Calculated properties

Compound & Space group & Case & Method & Remark & Result \\
\hline
CaGeO3 perovskite & Pnma & (012) surface & r²SCAN & - & ionization potential (IP) 6.83 eV \\
SrCa$_2$Pb$_4$S$_7$ & I4/mmm, no. 139 & - & HSE06 & or more & m$_h$* in the heaviest direction (HSE06) 50 mₑ \\
β-GaS & P63/mmc & scheme: MBD-FI, parts: layers & HSE06+TS (on r2SCAN+rVV10's structures) & - & HSE06 exfoliation energy E$_{exf}$ with TS dispersion correction 22.0 meV/Å^2 \\
Li$_6$Ca$_3$MgP$_2$N$_8$ & P1, no. 1 & - & r²SCAN & - & D$_{calc}$ 2.69 g/cm3; decomposition energy (negative if stable) 18 meV atom⁻¹; cohesive energy (E$_{coh}$) 4.14 eV/atom \\
(1 0 0) CaTh$_3$CN$_3$ surface & Pm$\bar{3}$m, no. 221 & - & r²SCAN & on the CaThN2 side of (100), next to N and Th & r2SCAN final-state (FS) energy of H$_2$ split into neighbouring adsorbates -0.27 eV \\
ZrTeO$_5$ & C2/c, no. 15 & - & HSE06 & - & computed minimum direct band gap 4.12 eV \\
Ti$_2$V$_5$W$_2$Cd$_5$ & P4/mmm, no. 123 & - & r²SCAN & - & D$_{calc}$ 9.00 g/cm3; decomposition energy (negative if stable) 35 meV atom⁻¹; cohesive energy (E$_{coh}$) 3.87 eV/atom; electronic density of states at the Fermi level N(E$_F$) 0.79 per eV per atom \\
Ti$_3$N$_4$ & R$\bar{3}$m, no. 166 & - & r²SCAN & - & atomic volume 11.2 A^3/atom \\
NiIrIn$_3$ & P2$_1$/m, no. 11 & - & PBEsol & - & bulk elastic modulus 127 GPa \\
LiCd2AlTe4 & I-42m & - & HSE06 & - & net magnetic moment μ 0.00 μ_B/atom \\
Cs$_3$Cu$_3$Sb$_2$O$_8$ & R$\bar{3}$m, no. 166 & - & an optimally tuned hybrid with spin-orbit coupling & - & computed bandgap energy 3.98 eV \\
Pt$_2$NiAl & I4/mmm, no. 139 & - & r2SCAN+rVV10 & - & formation energy from the elements -0.67 eV/atom \\